At the r²SCAN level, aluminum bismuth antimonide (Al2BiSb) in Pmc2_1 shows a net magnetic moment μ of 0.00 μ_B/atom.

According to r2SCAN+rVV10, Ba4As2Te in Cc has a net magnetic moment μ of 0.00 μ_B/atom.

At the r²SCAN level, titanium nitride (Ti19N20) in Cmmm shows a net magnetic moment μ of 0.00 μ_B/atom.

According to r²SCAN, titanium sulfide (Ti3S4) in C2/m (remark: the magnetic order is undecided) has a net magnetic moment μ of 0.17 μ_B/atom.